{"formula": "substitutional F at the O site in a-InGaZnO with In:Ga:Zn = 1:3:2", "case": "at an O site originally bonded to Ga at 1.84 Å, Ga at 1.85 Å, Zn at 1.99 Å", "xc": "HSE06 (relaxed in HSE06)", "remark": "a learned potential made the glass; not checked against measurements; one site in one model; it settled at another place or with other bonds", "Fermi level, counted upwards from the conduction band minimum, at which the ion takes two electrons and parts into a neutral O vacancy and a distant ion (charge +1) [eV]": 0.29}